Q: What does B3LYP-D4/C-PCM give for the 1st TS of In-P scission in InP wet etching (etchant HCl, water solvent, cluster model InCl<sub>2</sub>(H<sub>2</sub>O)-PH<sub>2</sub>) (3 further explicit waters, etchant at 1 mol/L, its parts already together, a path on which the metal first binds the new group; at this point: In-Cl forms)?
A: The In-P distance (bond to the leaving group) is 2.502 Å, the magnitude of the imaginary frequency is 55 cm-1, the In-Cl distance (forming bond) is 3.155 Å and the angle between the forming bond and the bond to the leaving group is 82 degrees.